[DFT (r2SCAN)] TiAl (#123), L1₀, under negative hydrostatic pressure (remark: run without spin, though a magnetic state lies lower at the highest stress): lowest phonon frequency on a small supercell's q-grid at mean linear strain ε = 14% (zone-centre acoustic modes omitted, negative for an unstable mode) = 0.96 THz
[r2SCAN+rVV10] F-terminated m-ZrO₂(-111) (18.0 F nm⁻²), ligand transfer F* + BBr3 → Br* + BFBr2, which hands Br to a top Zr atom (originally bonded to 5 F and 3 O), surface area of 1.33 nm² per cell (remark: the starting site has a lower form; the surface is metastable, as it has a lower form): ZPE correction to the activation energy from the adsorbed state = -0.02 eV, ZPE correction to E_TS (referenced to separated reactants) = -0.01 eV, zero-point correction to the adsorption energy before reaction = 0.01 eV, zero-point vibrational energy correction to the overall reaction energy, separated reactants to separated products = 0.02 eV
[DFT (r2SCAN)] 3C-SiC, H interstitial next to a C antisite on the Si site, 3C polytype, charge 0, C3v symmetry, local vibrational mode: the 2nd highest of 5, a bend or wag of H across its bond to C, 2-fold degenerate (remark: may lie within the host's longitudinal optical band): Δω_harm (¹²C→¹³C at defect C) = -1.0 1/cm
[rev-vdW-DF2 on r2SCAN+rVV10 geometries] vitreous HfAl₂O₅, one Ne atom, lowest-energy site in one cell, centered 2.37 Å from the nearest atom of the pristine glass, shortest contact Ne–O 2.45 Å (remark: not checked against measurements; a learned potential made the glass): dissolution energy (referenced to the free gas, negative if favorable) = 0.71 eV